r2SCAN, from the optical spectrum gives rhombohedral NiLaO3 an intraband plasma energy ħω_p of 3.04 eV.
r2SCAN, from the optical spectrum gives orthorhombic Zr2MgN3 (Immm, No. 71) an intraband plasma energy ħω_p of 5.05 eV.